MgZnPb4Sn2Se4S4 (Pm) by PET-OMat-S (machine-learned potential) (remark: doubtful: the cell and its end members may not have kept one structure) -> energy of mixing from MgPb2SnSe2S2 and ZnPb2SnSe2S2 in the P21/m structure 12.25 meV/atom